Computed values

Crystal; System; Functional; Remark; Thermochemical threshold energy at 0 K [eV]
gas-phase dissociative ionization e⁻ + HfCp(NMe2)3 → Hf(NMe2)3⁺ + Cp + 2 e⁻; -; PBE0-D3(BJ)//ωB97X-D3(BJ); not checked against measurements; 9.46
gas-phase ion-pair formation e⁻ + AsEt3 → AsEt2⁻ + C2H5⁺ + e⁻; -; B2GP-PLYP-D3(BJ)//ωB97X-D3(BJ); not checked against measurements; 9.92
the gas-phase dissociative ionization e⁻ + Fe(C4H6)(CO)3 → Fe(C4H6)(CO)2⁺ + CO + 2 e⁻; ligand: butadiene; r²SCAN-D4//ωB97X-D3(BJ); "not checked against measurements; the double hybrid and the other functionals disagree; a ground state's spin is unsure"; 9.18
gas-phase dissociative electron attachment e⁻ + Me2SO2 → CH3SO2⁻ + CH3; parent molecule: dimethyl sulfone; ωB97M-V//ωB97X-D3(BJ); not checked against measurements; 0.55
electron-impact ion-pair formation from gas-phase SnCl3(OAc) giving SnCl2(OAc)⁺ and Cl⁻; -; PBE0-D3(BJ)//ωB97X-D3(BJ); not checked against measurements; 7.56
the gas-phase ion-pair formation e⁻ + Ru(cod)(CO)2 → Ru(cod)(CO)⁻ + CO⁺ + e⁻; cod: 1,5-cyclooctadiene; B2GP-PLYP-D3(BJ)//ωB97X-D3(BJ); not checked against measurements; 15.02
gas-phase dissociative ionization e⁻ + Sn(NHMe)4 → Sn(NHMe)3 + NHMe⁺ (rearranged) + 2 e⁻; -; ωB97M-V//ωB97X-D3(BJ); not checked against measurements; 8.68
the gas-phase dissociative electron attachment e⁻ + c-C5HF7 → C5F7⁻ (SMILES FC1=[C]C(F)(F)C(F)(F)C1(F)F) + H; parent molecule: 1,3,3,4,4,5,5-heptafluorocyclopentene; ωB97M-V//ωB97X-D3(BJ); not checked against measurements; 1.60
the gas-phase dissociative ionization e⁻ + Hf(SiH3)(OMe)3 → Hf(OMe)3 + SiH3⁺ + 2 e⁻; -; ωB97M-V//ωB97X-D3(BJ); not checked against measurements; 10.94
gas-phase dissociative ionization e⁻ + RuCpEt → RuCp + C2H5⁺ + 2 e⁻; -; ωB97M-V//ωB97X-D3(BJ); not checked against measurements; 11.04
gas-phase ion-pair formation e⁻ + AlMe2(GeH3) → AlMe2⁺ + GeH3⁻ + e⁻; -; PBE0-D3(BJ)//ωB97X-D3(BJ); not checked against measurements; 7.53
the gas-phase dissociative ionization e⁻ + NMe2Pr → (CH3)2NCH2CH2 + CH3⁺ + 2 e⁻; parent molecule: N,N-dimethylpropylamine; r²SCAN-D4//ωB97X-D3(BJ); -; 13.53
gas-phase dissociative electron attachment e⁻ + MoF5(SMe) → MoF4(SMe) + F⁻; -; PBE0-D3(BJ)//ωB97X-D3(BJ); not checked against measurements; -0.23
gas-phase dissociative electron attachment e⁻ + HfCp(NMe2) → HfCp⁻ + NMe2; -; ωB97M-V//ωB97X-D3(BJ); "not checked against measurements; spin-contaminated"; 3.63
the gas-phase dissociative ionization e⁻ + SbHBr → SbBr⁺ + H + 2 e⁻; -; ωB97M-V//ωB97X-D3(BJ); not checked against measurements; 10.73
gas-phase ion-pair formation e⁻ + InMe(nBu) → In(nBu)⁺ + CH3⁻ + e⁻; -; r²SCAN-D4//ωB97X-D3(BJ); not checked against measurements; 7.94
gas-phase dissociative electron attachment e⁻ + B(OMe)2 → B(OMe) + OCH3⁻; -; PBE0-D3(BJ)//ωB97X-D3(BJ); not checked against measurements; 2.35
O⁺ fragment ion production via e⁻ + WOF2 → WF2 + O⁺ + 2e⁻ in the gas phase; -; CCSD(T)//ωB97X-D3(BJ); "not checked against measurements; a ground state's spin is unsure"; 21.02
the gas-phase dissociative electron attachment e⁻ + SnMe3(vinyl) → SnMe2(vinyl) + CH3⁻; -; PBE0-D3(BJ)//ωB97X-D3(BJ); not checked against measurements; 2.93
ionizing electron collision that splits a free LaCl molecule to give Cl + La⁺ + 2e; -; r²SCAN-D4//ωB97X-D3(BJ); "not checked against measurements; a ground state's spin is unsure; an atom's spin-orbit lowering may be too small"; 10.64
gas-phase dissociative ionization e⁻ + SiH3(OEt) → SiH3 + OEt⁺ (rearranged) + 2 e⁻; -; r²SCAN-D4//ωB97X-D3(BJ); not checked against measurements; 10.77
gas-phase dissociative ionization e⁻ + B(NMe3) → B + NMe3⁺ + 2 e⁻; -; B2GP-PLYP-D3(BJ)//ωB97X-D3(BJ); not checked against measurements; 8.61
the gas-phase dissociative electron attachment e⁻ + CF3CO → CF3C + O⁻; parent molecule: trifluoroacetyl radical; r²SCAN-D4//ωB97X-D3(BJ); not checked against measurements; 6.71
gas-phase negative ion formation via e⁻ + CF2CFCF2 → CF2CFCF + F⁻; parent molecule: pentafluoroallyl radical; r²SCAN-D4//ωB97X-D3(BJ); not checked against measurements; 1.35
gas-phase dissociative electron attachment e⁻ + InMe(OtBu) → InMe⁻ + OtBu; -; PBE0-D3(BJ)//ωB97X-D3(BJ); not checked against measurements; 1.67
the gas-phase dissociative ionization e⁻ + GaH3(OH2) → GaH2(OH2) + H⁺ + 2 e⁻; -; PBE0-D3(BJ)//ωB97X-D3(BJ); not checked against measurements; 17.00
gas-phase negative ion formation via e⁻ + HfH3(SH) → HfH2(SH) + H⁻; -; r²SCAN-D4//ωB97X-D3(BJ); not checked against measurements; 2.56
gas-phase NH2⁺ formation via e⁻ + SiH2(NH2) → SiH2 + NH2⁺ + 2e⁻; -; ωB97M-V//ωB97X-D3(BJ); not checked against measurements; 14.46
the gas-phase dissociative ionization e⁻ + AlMe2(NCO) → AlMe2⁺ + NCO + 2 e⁻; -; PBE0-D3(BJ)//ωB97X-D3(BJ); not checked against measurements; 11.52
gas-phase dissociative ionization e⁻ + ZrF(NMe2) → Zr(NMe2)⁺ (rearranged) + F + 2 e⁻; -; B2GP-PLYP-D3(BJ)//ωB97X-D3(BJ); "not checked against measurements; a ground state's spin is unsure"; 12.33
gas-phase CO⁺ formation via e⁻ + Cr(CO)4 → Cr(CO)3 + CO⁺ + 2e⁻; -; B2GP-PLYP-D3(BJ)//ωB97X-D3(BJ); "this method's mean absolute error is over its lab check's limit; the double hybrid and the other functionals disagree; a ground state's spin is unsure"; 16.90
gas-phase negative ion formation via e⁻ + MnBr(CO) → Mn(CO) + Br⁻; -; B2GP-PLYP-D3(BJ)//ωB97X-D3(BJ); "not checked against measurements; spin-contaminated; a ligand is only loosely held, with no true bond"; -0.10